Within DFT-r2SCAN, La₂Pd₃ [Cmce, orthorhombic] is found to have a wavelength of the dip in R(λ) of 520 nm and a reflectivity at the dip of 44 %.